Formula	Case	Functional	Remark	Reaction energy to the adsorbed products, relative to the separated reactants [eV]	Reaction energy between isolated reactants and isolated products [eV]
OH-terminated amorphous HfO₂ (6.7 OH nm⁻²)	reaction O-H* + Hf(NMe2)4 → O-Hf(NMe2)3* + HNMe2 (Hf(NMe2)4 = tetrakis(dimethylamido)hafnium) at a full inhibitor layer of dichlorodimethylsilane (bound by SiMe2Cl2 + H* → SiC2H6Cl* + HCl; 3.3 per nm²), supercell area of 1.19 nm²	ωB97M-V//r²SCAN+rVV10	not checked against measurements; a surface atom is drawn up, over an unknown barrier; one patch of a glass that a learned potential made	0.74	1.30